Simulation summary

With DFT-r2SCAN, we obtain for barium metatantalate (BaTa2O6) (space group Pbam) a hole effective mass along the c axis of 1.1 m_e, a hole effective mass along b of 4.0 m_e and an a-axis hole mass mh,a of 6.7 m_e.
With r²SCAN+rVV10, we obtain for GeVSe3 (space group P21/m) an electric field gradient Vzz at Ge of 3.69 ×10²¹ V/m², a (Vxx − Vyy)/Vzz at the Ge site of 0.40, a magnitude of the Ge quadrupole coupling constant of 17.5 MHz, a maximum germanium nuclear quadrupole resonance (NQR) frequency of 2.88 MHz, an electric field gradient Vzz at V of -4.42 ×10²¹ V/m² and a (Vxx − Vyy)/Vzz at the V site of 0.58.